MS1 gives the (100) surface of Hf4TiN5 [I4/m] (10.6 Å film) (remark: doubtful: it includes the strain energy of another functional's geometry) a specific surface energy of 1.97 J/m^2.